DFT results

At the r2SCAN+rVV10 + harmonic transition-state theory on rescaled rev-vdW-DF2 geometries and vibrations level, outward migration of hydrogen at Ru(10-10) (the most weakly bound atom of an adsorbed layer of 14.4 H atoms/nm² (10 per cell), with the others left on the surface, from its most stable site 2.15 to 4.3 Å deep to that up to 2.15 Å deep, no tunneling) (remark: not checked against measurements) shows a log10 of the rate constant in s⁻¹ (200 °C) of 3.7, a log10 of the rate constant in s⁻¹ (300 °C) of 5.3 and a log10 of the rate constant in s⁻¹ (400 °C) of 6.5. At the transition-state theory on r2SCAN+rVV10 level, the reaction Si-H + H2S → Si-SH + H2 of one molecule with one Si-H bond in hydrogenated a-Si containing 10 atomic percent hydrogen (represented by H12Si108) (at one 1.49 Å bond picked for a low transition state, with the attacked Si bonded to 1 H and 3 Si, and the leaving H to 1 Si) (remark: not checked against measurements; a learned potential made the glass; other bonds change too; may be several orders of magnitude too high; no tunnelling or back reaction) shows a log10 of the rate constant in s⁻¹ (once the molecule is beside the bond, 25 °C) of -15.6.